Computed values

| crystal | case | theory | remark | Bader charge of Cl (ground state) [e] | Bader charge of Cl (with the core hole, counting its charge) [e] | adsorbate's gain of Bader electrons with the core hole (which overstates the charge transfer) |
|---|---|---|---|---|---|---|
| hydroxylated bixbyite Y2O3(111), with 3.1 bridging OH per nm² | Cl atom (in Cl3Hf; bonded to Hf; accepting an H bond from O) of reacted HfCl4 (split into Cl3Hf (on O and Y) and Cl (on Y)), coverage 0.52 per nm² | r2SCAN on r2SCAN+rVV10 geometries | other products may be lower | -0.73 | 0.04 | 0.23 |